First-principles data

r²SCAN+rVV10 run on BaAs2Te4 [R-3m] finished: average electron effective mass = 0.13 m0